First-principles data

B2GP-PLYP-D3(BJ)//ωB97X-D3(BJ) gives the gas-phase dissociation AlF2I → AlFI + F (remark: not checked against measurements) a bond dissociation energy at 0 K of 6.49 eV.
optB88-vdW//r2SCAN+rVV10 predicts that the reaction Mo(MeCp)(CO)2(NO) → Mo(MeCp)(CO)2(NO)* (between the inhibitors; Mo(MeCp)(CO)2(NO) = dicarbonyl(methylcyclopentadienyl)(nitrosyl)molybdenum) at a full inhibitor layer of butanethiol (bound by BuSH → C4H9S* + ½ H2; 5.9 per nm²), less one molecule per cell, on clean (110) facet of Mo (in-plane cell area 1.54 nm²) (remark: not checked against measurements; other bonds change too; the inhibitors move aside, over an unknown barrier) has a reaction energy (from the separated reactants to the adsorbed products) of -1.54 eV.